[HSE06 + transition-state theory with r2SCAN prefactors] interstitial H in non-crystalline InGaZnO4, 168-atom model no. 4 (remark: a learned potential made the glass; the activation energy is too high, to judge by measurements): common logarithm of the defect's diffusion coefficient in cm² s⁻¹, charge state +1, 100 °C = -18.9, common logarithm of the defect's diffusion coefficient in cm² s⁻¹, charge state +1, 200 °C = -15.0, common logarithm of the defect's diffusion coefficient in cm² s⁻¹, charge state +1, 300 °C = -12.5, common logarithm of the defect's diffusion coefficient in cm² s⁻¹, charge state +1, 400 °C = -10.7
[r2SCAN + transition-state theory] amorphous indium gallium zinc oxide (In:Ga:Zn = 1:1:4 in atomic ratio) with interstitial hydrogen, sample average (remark: a learned potential made the glass; the activation energy is too high, to judge by measurements): common logarithm of the defect's diffusion coefficient in cm² s⁻¹, charge state +1, 100 °C = -15.7, common logarithm of the defect's diffusion coefficient in cm² s⁻¹, charge state +1, 200 °C = -12.7, common logarithm of the defect's diffusion coefficient in cm² s⁻¹, charge state +1, 300 °C = -10.7
[HSE06 + transition-state theory with r2SCAN prefactors] interstitial H in amorphous In-Ga-Zn oxide (In:Ga:Zn = 10:1:1), mean over samples (remark: a learned potential made the glass; the activation energy is too high, to judge by measurements): common logarithm of the defect's diffusion coefficient in cm² s⁻¹, charge state +1, 100 °C = -19.4, common logarithm of the defect's diffusion coefficient in cm² s⁻¹, charge state +1, 200 °C = -15.6, common logarithm of the defect's diffusion coefficient in cm² s⁻¹, charge state +1, 300 °C = -13.1, common logarithm of the defect's diffusion coefficient in cm² s⁻¹, charge state +1, 400 °C = -11.3
[DD-PBE0 + transition-state theory with r2SCAN prefactors] hydrogen interstitial defect in a-In-Hf-O, In/Hf = 5/1, 155-atom model no. 1 (remark: a learned potential made the glass; the activation energy is too high, to judge by measurements on In-Ga-Zn oxides): common logarithm of the defect's diffusion coefficient in cm² s⁻¹, charge state +1, 100 °C = -18.5, common logarithm of the defect's diffusion coefficient in cm² s⁻¹, charge state +1, 200 °C = -14.9, common logarithm of the defect's diffusion coefficient in cm² s⁻¹, charge state +1, 300 °C = -12.5, common logarithm of the defect's diffusion coefficient in cm² s⁻¹, charge state +1, 400 °C = -10.8
[HISS + transition-state theory with r2SCAN prefactors] hydrogen interstitial defect in a-In-Sn-O, In/Sn = 5/1, 155-atom model no. 2 (remark: a learned potential made the glass; the activation energy is too high, to judge by measurements on In-Ga-Zn oxides): common logarithm of the defect's diffusion coefficient in cm² s⁻¹, charge state +1, 100 °C = -20.8, common logarithm of the defect's diffusion coefficient in cm² s⁻¹, charge state +1, 200 °C = -16.8, common logarithm of the defect's diffusion coefficient in cm² s⁻¹, charge state +1, 300 °C = -14.2, common logarithm of the defect's diffusion coefficient in cm² s⁻¹, charge state +1, 400 °C = -12.4
[HSE06 (relaxed in HSE06) + transition-state theory with r2SCAN prefactors] oxygen vacancy in amorphous gallium–zinc oxide (Ga:Zn atomic ratio 5:1), 174-atom model no. 5 (remark: a learned potential made the glass; not checked against measurements; the highest saddle's energy is only estimated; corrected for the glass's own relaxation): log10 of the effective defect diffusivity in cm²/s at 100 °C, Fermi level at the conduction band minimum, including trapping at charge 0 = -31.5, log10 of the effective defect diffusivity in cm²/s at 200 °C, Fermi level at the conduction band minimum, including trapping at charge 0 = -24.9, log10 of the effective defect diffusivity in cm²/s at 300 °C, Fermi level at the conduction band minimum, including trapping at charge 0 = -20.6, log10 of the effective defect diffusivity in cm²/s at 400 °C, Fermi level at the conduction band minimum, including trapping at charge 0 = -17.6